Simulation summary

We ran r2SCAN meta-GGA on Ta6FeRu [Amm2] (1 + 1 superlattice) and found that its mean Fe–neighbor distance (8 nearest neighbors) is 2.755 angstrom.